GeSb₂Se₄, 2D sheet, under an in-plane biaxial strain of -2% | rev-vdW-DF2 | nearest-neighbor distance averaged over all atoms: 2.766 Å | out-of-plane distance between the outermost atoms: 10.75 Å | shortest Se nearest-neighbour distance: 2.614 Å | largest Se–ligand distance in the first coordination shell: 2.987 Å
SiTe₂ (silicon ditelluride) in Ibam, orthorhombic | PBE+D3(BJ) | mean atomic volume: 32.0 Å3/atom